1. Sn4TeSeS6 [C2], 2 + 2 superlattice: DFT (PBEsol) mean atomic volume 29.3 A^3/atom
2. Ga4PAs2Sb [Amm2]: DFT (PBE) mean atomic volume 24.5 A^3/atom